Ag substituting for Cu at the Σ5 (310)[001] symmetric tilt grain boundary in θ-CuAl2, GB solute coverage = 2.2 atoms nm⁻² by LAK + Landauer transport (remark: the same calculation in r2SCAN missed its lab check on pure metals' clean boundaries; may include another fault beside the boundary; may not be converged) → solute-induced increase in specific grain boundary resistance 0.003 fΩ m², specific resistance 0.527 fΩ m², electron reflection coefficient R (mean) 32.4 %, area-normalized Landauer conductance 0.6146 ×10¹⁵ S/m²
interstitial F at the Σ3 (111)[1-10] symmetric tilt grain boundary in CsCl-type NiAl, 1.76 solute atoms per nm² by PBEsol + Landauer transport (remark: the same calculation in r2SCAN missed its lab check on pure metals' clean boundaries; may not be converged) → solute-induced increase in specific grain boundary resistance 0.335 fΩ m², specific resistance 1.01 fΩ m²
Ru at the (221)[1-10] Σ9 STGB of fcc Rh, replacing Rh, 2.31 solute atoms per nm² by r²SCAN + Landauer transport (remark: this method missed its lab check on pure metals' clean boundaries; may not be converged) → solute-induced increase in specific grain boundary resistance 0.035 fΩ m², specific resistance 0.440 fΩ m², electron reflection coefficient R (mean) 49.8 %, area-normalized Landauer conductance 1.133 ×10¹⁵ S/m²